Cd2 Cu1 In1 S4 (Cm, #8) by HSE06 -> magnetization M 0.00 μB/atom
B2 ScZn by PBEsol -> magnetization M 0.00 μB/atom
half-Heusler ScPdSb (F-43m, #216) by r2SCAN -> magnetization M 0.00 μB/atom
cobalt(II) tellurite (CoTeO3) (Pnma, #62) by r2SCAN -> magnetization M 0.00 μB/atom
Ca7 Ge1 O48 Pd8 Te8 (P3, #143) by r²SCANh -> magnetization M 0.00 μB/atom
Sc3MgRu2 (P4/mmm) by r2SCAN -> magnetization M 0.00 μB/atom
Al1 Lu8 O32 Y7 (Cm, #8) by r2SCAN -> magnetization M 0.00 μB/atom
tetragonal Sr8Fe8O23 by r²SCAN+U (remark: the magnetic order is undecided) -> magnetization M 0.67 μB/atom